Computed values

In3Ga3SSe5 [Cm] by LDA -> computed bandgap energy 0.5 eV